Within ωB97X-D3(BJ), the encounter complex for gas-phase conversion of RuCl2(CO)3 and Al(CH3)3 into Ru(CH3)Cl(CO)3 and Al(CH3)2Cl by ligand exchange (calculated as a singlet) is found to have an Al–Cl separation for the bond created by the reaction of 2.45 angstrom and a Mayer bond order of the new Al–Cl bond made by the reaction of 0.41.